DFT results

PBE gives TiZrHf2O8 (space group Cm) (under uniaxial strain of +3% in the [001] direction) a theoretical direct gap Eg,dir of 3.061 eV.
GW (G₀W₀@PBE) gives ZnBeO2 (space group P3m1) a theoretical direct gap Eg,dir of 3.955 eV.
Experimentally, unstrained SnO2 (rutile, P42/mnm) has a band gap of 3.7 eV (0 K). PBE predicts that SnO2 (space group I4/m) (under uniaxial strain of +1.6% in the [001] direction) has a theoretical direct gap Eg,dir of 1.747 eV.
Experiment gives unstrained GaInO3 (β-Ga2O3 type, C2/m) a band gap of 3.3 eV (approximate). HSE06@PBE gives GaInO3 (space group R-3) (+2.4% equibiaxial strain in (0001)) a theoretical direct gap Eg,dir of 3.102 eV.